DFT results

rock-salt PbSe in Fm-3m, Fe on Pb's site, with the pure elements as reservoirs
functional: DFT-HSE06
remark: a hybrid suits this metal reservoir poorly; not checked against measurements
formation energy with the Fermi level at midgap: 0.44 eV
thermodynamically stable charge state at EF = E_VBM + Eg/2: 0.00 e
formation energy in the 0 charge state with the Fermi level at the valence band maximum: 0.44 eV

MgZnO2 in Pmc21, K on Mg's site, an ordered alloy, with the pure elements as reservoirs
functional: rev-vdW-DF2 with HSE06 band edges
remark: not converged with the cell's size; not checked against measurements
formation energy with the Fermi level at midgap: 4.96 eV
thermodynamically stable charge state at EF = E_VBM + Eg/2: -1 e

1T-HfS2, platinum replacing hafnium, with the pure elements as reservoirs
functional: rev-vdW-DF2 with HSE06 band edges
remark: not checked against measurements
formation energy with the Fermi level at midgap: 4.49 eV
thermodynamically stable charge state at EF = E_VBM + Eg/2: 0.00 e

rhombohedral Bi2Te3, rhenium replacing bismuth, with the pure elements as reservoirs
functional: r2SCAN+rVV10 with HSE06 band edges
remark: not checked against measurements
formation energy with the Fermi level at midgap: 2.24 eV
thermodynamically stable charge state at EF = E_VBM + Eg/2: 1 e

cubic TiSrO3, iridium replacing strontium, with the pure elements as reservoirs
functional: DFT-HSE06
remark: a hybrid suits this metal reservoir poorly; not checked against measurements
formation energy with the Fermi level at midgap: 7.42 eV
thermodynamically stable charge state at EF = E_VBM + Eg/2: 1 e
formation energy in the +4 charge state with the Fermi level at the valence band maximum: 2.30 eV
formation energy in the +3 charge state with the Fermi level at the valence band maximum: 3.12 eV
formation energy in the +2 charge state with the Fermi level at the valence band maximum: 4.24 eV
formation energy in the +1 charge state with the Fermi level at the valence band maximum: 5.76 eV

ZrSiO4 in I41/amd, Mo on Zr's site, with the pure elements as reservoirs
functional: rev-vdW-DF2 with HSE06 band edges
remark: not checked against measurements
formation energy with the Fermi level at midgap: 6.71 eV
thermodynamically stable charge state at EF = E_VBM + Eg/2: 1 e

cubic AlGa7As8 in F-43m, silicon replacing gallium, an ordered alloy, on the 4a site with 4 As neighbours at a mean 2.46 Å, with the pure elements as reservoirs
functional: DFT-HSE06
remark: not checked against measurements
formation energy with the Fermi level at midgap: 0.95 eV
thermodynamically stable charge state at EF = E_VBM + Eg/2: 1 e
formation energy in the +1 charge state with the Fermi level at the valence band maximum: 0.21 eV

cubic CdMg3Te4 in P-43m, erbium replacing magnesium, an ordered alloy, with the pure elements as reservoirs
functional: DFT-HSE06
remark: the guest's 4f shell is frozen; not checked against measurements
formation energy with the Fermi level at midgap: -0.61 eV
thermodynamically stable charge state at EF = E_VBM + Eg/2: 1 e
formation energy in the +1 charge state with the Fermi level at the valence band maximum: -1.98 eV
formation energy in the -1 charge state with the Fermi level at the valence band maximum: 3.09 eV

B-Ta2O5 in C2/c, phosphorus replacing oxygen, on the 8f site with 2 Ta neighbours at a mean 1.92 Å, with the pure elements as reservoirs
functional: DFT-HSE06
remark: a lower state may be missing; an unsure finite-size correction; not checked against measurements
formation energy with the Fermi level at midgap: 0.73 eV

orthorhombic ZrPbO3 in Pbam, arsenic interstitial, with the pure elements as reservoirs
functional: DFT-HSE06
remark: a lower state may be missing; not checked against measurements
formation energy with the Fermi level at midgap: 2.92 eV
thermodynamically stable charge state at EF = E_VBM + Eg/2: 3 e
formation energy in the +3 charge state with the Fermi level at the valence band maximum: -2.96 eV
formation energy in the +2 charge state with the Fermi level at the valence band maximum: -0.71 eV
formation energy in the -1 charge state with the Fermi level at the valence band maximum: 6.60 eV
formation energy in the -3 charge state with the Fermi level at the valence band maximum: 12.30 eV

Aurivillius-phase SrBi2Ta2O9 in Cmc21, Ba on Ta's site, with the pure elements as reservoirs
functional: r2SCAN with HSE06 band edges
remark: not converged with the cell's size; not checked against measurements
formation energy with the Fermi level at midgap: 7.53 eV
thermodynamically stable charge state at EF = E_VBM + Eg/2: -3 e

GaAl3P4 in P-43m, Mg on Al's site, an ordered alloy, with the pure elements as reservoirs
functional: DFT-HSE06
remark: not checked against measurements
formation energy with the Fermi level at midgap: 0.84 eV
thermodynamically stable charge state at EF = E_VBM + Eg/2: -1 e
formation energy in the -1 charge state with the Fermi level at the valence band maximum: 2.00 eV

galena (PbS) in Fm-3m, potassium interstitial, with the pure elements as reservoirs
functional: r2SCAN+rVV10 with HSE06 band edges
remark: a lower state may be missing; not checked against measurements
formation energy with the Fermi level at midgap: 0.68 eV
thermodynamically stable charge state at EF = E_VBM + Eg/2: 1 e

zinc-blende CdTe in F-43m, As on Cd's site, with the pure elements as reservoirs
functional: r2SCAN+rVV10 with HSE06 band edges
remark: not checked against measurements
formation energy with the Fermi level at midgap: 2.23 eV
thermodynamically stable charge state at EF = E_VBM + Eg/2: 1 e

tetragonal ZnMgSe2 in P-4m2, tungsten interstitial, an ordered alloy, with the pure elements as reservoirs
functional: rev-vdW-DF2 with HSE06 band edges
remark: a lower state may be missing; not checked against measurements
formation energy with the Fermi level at midgap: 5.15 eV
thermodynamically stable charge state at EF = E_VBM + Eg/2: 2 e

monoclinic As2Se3 in C2/m, potassium replacing arsenic, on the 4i site with 3 Se neighbours at a mean 2.47 Å, with the pure elements as reservoirs
functional: rev-vdW-DF2 with HSE06 band edges
remark: not checked against measurements
formation energy with the Fermi level at midgap: -1.03 eV
thermodynamically stable charge state at EF = E_VBM + Eg/2: -2 e

tetragonal Al2SbAs in P-4m2, hafnium replacing aluminum, an ordered alloy, with the pure elements as reservoirs
functional: DFT-HSE06
remark: a hybrid suits this metal reservoir poorly; not checked against measurements
formation energy with the Fermi level at midgap: 0.99 eV
thermodynamically stable charge state at EF = E_VBM + Eg/2: 1 e
formation energy in the +1 charge state with the Fermi level at the valence band maximum: 0.32 eV
formation energy in the 0 charge state with the Fermi level at the valence band maximum: 1.48 eV

MgAl2O4 spinel in Fd-3m, Bi on Mg's site, with the pure elements as reservoirs
functional: DFT-HSE06
remark: not checked against measurements
formation energy with the Fermi level at midgap: 6.75 eV
thermodynamically stable charge state at EF = E_VBM + Eg/2: 1 e
formation energy in the +3 charge state with the Fermi level at the valence band maximum: 0.74 eV
formation energy in the +2 charge state with the Fermi level at the valence band maximum: 1.52 eV
formation energy in the +1 charge state with the Fermi level at the valence band maximum: 3.16 eV
formation energy in the 0 charge state with the Fermi level at the valence band maximum: 8.93 eV

α-MoO3, boron replacing molybdenum, with the pure elements as reservoirs
functional: DFT-HSE06
remark: a hybrid suits this metal reservoir poorly; not checked against measurements
formation energy with the Fermi level at midgap: 3.24 eV
thermodynamically stable charge state at EF = E_VBM + Eg/2: 1 e
formation energy in the +2 charge state with the Fermi level at the valence band maximum: 0.87 eV
formation energy in the +1 charge state with the Fermi level at the valence band maximum: 1.48 eV
formation energy in the 0 charge state with the Fermi level at the valence band maximum: 3.76 eV
formation energy in the -1 charge state with the Fermi level at the valence band maximum: 6.54 eV

alpha-As2Te3, lead replacing arsenic, on the 4i site with 3 Te neighbours at a mean 2.67 Å, with the pure elements as reservoirs
functional: r2SCAN+rVV10 with HSE06 band edges
remark: not checked against measurements
formation energy with the Fermi level at midgap: -0.64 eV
thermodynamically stable charge state at EF = E_VBM + Eg/2: -1 e

zinc-blende AlP in F-43m, lithium replacing aluminum, with the pure elements as reservoirs
functional: r2SCAN with HSE06 band edges + a polaron self-interaction correction
remark: not checked against measurements
formation energy with the Fermi level at midgap: 2.45 eV
thermodynamically stable charge state at EF = E_VBM + Eg/2: -1 e

GaAlSb2 in P-4m2, In on Ga's site, an ordered alloy, with the pure elements as reservoirs
functional: DFT-HSE06
remark: not checked against measurements
formation energy with the Fermi level at midgap: 0.17 eV
thermodynamically stable charge state at EF = E_VBM + Eg/2: 0.00 e
formation energy in the 0 charge state with the Fermi level at the valence band maximum: 0.17 eV

cubic Al3InP4 in P-43m, oxygen interstitial, an ordered alloy, with the pure elements as reservoirs
functional: rev-vdW-DF2 with HSE06 band edges
remark: a lower state may be missing; not checked against measurements
formation energy with the Fermi level at midgap: -1.84 eV
thermodynamically stable charge state at EF = E_VBM + Eg/2: 0.00 e

cubic Zn3MgSe4 in P-43m, carbon replacing selenium, an ordered alloy, with the pure elements as reservoirs
functional: DFT-HSE06
remark: not checked against measurements
formation energy with the Fermi level at midgap: 5.88 eV
thermodynamically stable charge state at EF = E_VBM + Eg/2: -1 e
formation energy in the +3 charge state with the Fermi level at the valence band maximum: 5.38 eV
formation energy in the +1 charge state with the Fermi level at the valence band maximum: 5.85 eV
formation energy in the 0 charge state with the Fermi level at the valence band maximum: 6.51 eV
formation energy in the -1 charge state with the Fermi level at the valence band maximum: 7.20 eV